First-principles data

HfTa2Si6(001) (No. 21), 13.3 Å film by LDA => density of states within about 0.2 eV of the Fermi energy 0.513 states/eV per atom